- 15R-zinc sulfide, +2.25% shear deformation between [1-100] and [11-20]: PBEsol CBM effective mass 0.17 mₑ; vs observed: unstrained ZnS (phase not stated): electron mass 0.28 m_e (300 K)
- VIr4Co3 (I4/mmm): BLYP (remark: doubtful: it includes the strain energy of another functional's geometry) formation energy per atom -0.15 eV per atom